| Formula | Case | Method | Remark | Result |
|---|---|---|---|---|
| low-density a-InGaZnO4 model with ρ = 4.75 g·cm⁻³ | In atom (bonded to 4 O at 2.05 to 2.07 Å), defect-free, quenched sample 2 | r²SCAN with semicore states | such values missed their lab check, which had only other elements; a learned potential made the glass | quadrupole coupling C_Q of ¹¹⁵In 136 MHz |
| amorphous In2O3 | In atom (bonded to 6 O; 3.26 Å from the defect) at interstitial H (charge -1; as H on metal; nearest metals In at 1.9 Å, In at 2.0 Å, In at 2.8 Å, In at 2.8 Å and In at 3.3 Å) | r²SCAN | such values missed their lab check, which had only other elements; a learned potential made the glass; usually not the lowest form at this charge | quadrupole coupling C_Q of ¹¹⁵In 146 MHz; field-gradient asymmetry η 0.80 |
| amorphous oxide of In and Ga in the atomic ratio 1:1 | In atom (bonded to 6 O at 2.10 to 2.48 Å), defect-free, quenched sample 3 | LAK on r²SCAN geometries | such values missed their lab check, which had only other elements; a learned potential made the glass; the sign means little, as η is near 1 | quadrupole coupling C_Q of ¹¹⁵In -180 MHz |